Simulation summary

WGeSi (space group Pm, #6) by GGA-PBE => N(E) within ~0.4 eV of E_F 0.213 states/eV per atom
ordered Sn0.625Si0.375 (space group P-43m, #215) by GFN1-xTB (tight binding) => highest phonon frequency at q = 0 for the cell used in the calculation 354.6 cm-1, ΔE_mix vs. Fd-3m Si and Fd-3m Sn 147.5 meV per atom